elemental ruthenium (Ru) (P6₃/mmc), Ru self-interstitial, Ru-Ru dumbbell interstitial at an Ru site, most stable configuration found by PBEsol (remark: not checked against measurements) → formation energy 8.56 eV
an interstitial H2 molecule in amorphous InGaZnO4 of low density (5.24 g/cm³), mean over sites beside voids, Fermi level at the conduction band minimum, against H2 gas by HSE06 (relaxed in HSE06) (remark: a learned potential made the glass; not checked against measurements) → formation energy (charge 0, where H2 stays whole) -0.03 eV
CHCHCHCHC_ads on molybdenum (321) by rev-vdW-DF2 (remark: this method missed its lab check) → formation energy (against CH4(g) and H2(g)) 3.08 eV